Crystal & Space group & System & Functional & Remark & Result \\
\hline
cubic CoSi (cobalt monosilicide) & P2$_{1}$3 & O atoms randomly occupying interstitial sites, 6.2 per 100 lattice sites, begun with parallel moments & PBEsol & - & approx. Co share of PDOS(E$_{F}$) 92 %; approx. Si share of PDOS(E$_{F}$) 5 %; approx. O share of PDOS(E$_{F}$) 3 % \\
Ti$_{60}$Si$_{15}$C$_{25}$ in the amorphous state & - & melt-quenched & r2SCAN on PBEsol geometries & some light atoms bonded to each other; a learned potential made the glass & estimated proportion of the projected density of states (PDOS) at E$_{F}$ due to Ti 95 %; estimated proportion of the projected density of states (PDOS) at E$_{F}$ due to Si 2 %; estimated proportion of the projected density of states (PDOS) at E$_{F}$ due to C 3 % \\
Ru$_{72}$Ta$_{18}$C$_{10}$ in the amorphous state & - & melt-quenched & r2SCAN on PBEsol geometries & a learned potential made the glass & estimated proportion of the projected density of states (PDOS) at E$_{F}$ due to Ru 88 %; estimated proportion of the projected density of states (PDOS) at E$_{F}$ due to Ta 11 %; estimated proportion of the projected density of states (PDOS) at E$_{F}$ due to C 1 % \\
Ir$_{65}$Ti$_{35}$ in the amorphous state & - & melt-quenched & r2SCAN on PBEsol geometries & a learned potential made the glass & estimated proportion of the projected density of states (PDOS) at E$_{F}$ due to Ir 69 %; estimated proportion of the projected density of states (PDOS) at E$_{F}$ due to Ti 31 % \\
cubic Al (aluminum) & Fm$\bar{3}$m & random substitution of aluminum by iridium, 2.9 per 100 lattice sites & r2SCAN on PBEsol geometries & - & approx. Al share of PDOS(E$_{F}$) 84 %; approx. Ir share of PDOS(E$_{F}$) 16 % \\
tetragonal CuAl$_{2}$ (copper dialuminide) & I4/mcm & B atoms randomly occupying interstitial sites, 11.9 per 100 lattice sites & r2SCAN on PBEsol geometries & the interstitials may not be on their most stable site & approx. Cu share of PDOS(E$_{F}$) 50 %; approx. Al share of PDOS(E$_{F}$) 36 %; approx. B share of PDOS(E$_{F}$) 14 % \\
cubic CoSi$_{2}$ (cobalt disilicide) & Fm$\bar{3}$m & random substitution of cobalt by zinc, 5.8 per 100 lattice sites, or 17% of the Co sites & r2SCAN on PBEsol geometries & - & approx. Co share of PDOS(E$_{F}$) 67 %; approx. Si share of PDOS(E$_{F}$) 28 %; approx. Zn share of PDOS(E$_{F}$) 5 % \\
Cu$_{2}$Al$_{3}$ in the amorphous state & - & melt-quenched & r2SCAN on PBEsol geometries & a learned potential made the glass & estimated proportion of the projected density of states (PDOS) at E$_{F}$ due to Cu 64 %; estimated proportion of the projected density of states (PDOS) at E$_{F}$ due to Al 36 % \\
Ru$_{36}$Ta$_{54}$N$_{10}$ in the amorphous state & - & melt-quenched & r2SCAN on PBEsol geometries & a learned potential made the glass & estimated proportion of the projected density of states (PDOS) at E$_{F}$ due to Ru 43 %; estimated proportion of the projected density of states (PDOS) at E$_{F}$ due to Ta 56 %; estimated proportion of the projected density of states (PDOS) at E$_{F}$ due to N 1 % \\
Ru$_{45}$Al$_{30}$C$_{25}$ in the amorphous state & - & melt-quenched & r2SCAN on PBEsol geometries & some light atoms bonded to each other; a learned potential made the glass & estimated proportion of the projected density of states (PDOS) at E$_{F}$ due to Ru 93 %; estimated proportion of the projected density of states (PDOS) at E$_{F}$ due to Al 3 %; estimated proportion of the projected density of states (PDOS) at E$_{F}$ due to C 5 % \\
cubic Rh (rhodium metal) & Fm$\bar{3}$m & random substitution of rhodium by tin, 5.8 per 100 lattice sites & r2SCAN on PBEsol geometries & - & approx. Rh share of PDOS(E$_{F}$) 99 %; approx. Sn share of PDOS(E$_{F}$) 1 % \\
Ti$_{48}$Si$_{12}$N$_{40}$ in the amorphous state & - & melt-quenched & r2SCAN on PBEsol geometries & a learned potential made the glass & estimated proportion of the projected density of states (PDOS) at E$_{F}$ due to Ti 90 %; estimated proportion of the projected density of states (PDOS) at E$_{F}$ due to Si 3 %; estimated proportion of the projected density of states (PDOS) at E$_{F}$ due to N 7 % \\